Computed values

- Rh5Sc2P2 [P4/mmm, No. 123], neutral interstitial B (B_i), 36-atom cell: HSE06 DOS near EF (about ±0.4 eV) 0.344 states/eV per atom
- Ni3InSnS2 [R-3m]: optB88-vdW DOS near EF (about ±0.4 eV) 0.492 states/eV per atom
- Rh5AgSe8 [I-4m2, No. 119]: r²SCAN DOS near EF (about ±0.4 eV) 0.520 states/eV per atom
- In4Mg6Ca [P-6m2, No. 187]: r²SCAN+SOC DOS near EF (about ±0.4 eV) 0.342 states/eV per atom